DFT results

ωB97M-V/SMD//B3LYP-D4 gives the aqueous cleavage of the Si-H bond of Si(GeH3)3-H (a cluster model of SiGe) by OH⁻ with N(CH3)4⁺ (3 further explicit waters, etchant at 1 mol/L, its parts already together, associative path) (remark: this method missed its lab check; the change with temperature is unreliable) an overall free-energy barrier ΔG‡ (80 °C, largest climb from the reactants or any earlier minimum) of 91.4 kJ mol⁻¹ and a lg(k/s⁻¹) per bond from Eyring theory at 80 °C and c(preassociated etchant) = 1 mol/L of -0.6. ωB97M-V/SMD//B3LYP-D4 gives the cleavage of the Ge–Ge bond in GeH2(GeH3)-GeH3 (Ge cluster model) by F⁻ in aqueous solution (4 additional explicit water molecules, 1 M etchant, direct pathway without adduct formation) (remark: this method missed its lab check; the change with temperature is unreliable; ωB97M-V's barriers for Ge and SiGe are far above those from measured etch rates) an overall free-energy barrier ΔG‡ (80 °C, largest climb from the reactants or any earlier minimum) of 163.7 kJ mol⁻¹ and a log10 of the per-bond transition state theory rate in s⁻¹ at 80 °C in 1 M etchant of -11.3. ωB97M-V/SMD//B3LYP-D4 predicts that aqueous Si-B bond cleavage of SiF3-BH3⁻ (boron-doped silicon cluster model) by HF2⁻ (1 M etchant, 3 more waters treated explicitly, associative channel) (remark: this method missed its lab check; the change with temperature is unreliable; continuum solvation is poor at so high a charge) has an overall free-energy barrier ΔG‡ (80 °C, largest climb from the reactants or any earlier minimum) of 116.6 kJ mol⁻¹ and a log10 of the per-bond transition state theory rate in s⁻¹ at 80 °C in 1 M etchant of -4.4. ωB97M-V/SMD//B3LYP-D4 gives Ge-H bond cleavage in Ge(GeH3)(SiH3)2-H (a cluster model of SiGe) by F⁻ in aqueous solution (3 additional explicit water molecules, 1 M etchant, direct pathway without adduct formation) (remark: this method missed its lab check; the change with temperature is unreliable; ωB97M-V's barriers for Ge and SiGe are far above those from measured etch rates) an overall free-energy barrier ΔG‡ (80 °C, largest climb from the reactants or any earlier minimum) of 191.0 kJ mol⁻¹ and a log10 of the per-bond transition state theory rate in s⁻¹ at 80 °C in 1 M etchant of -15.4.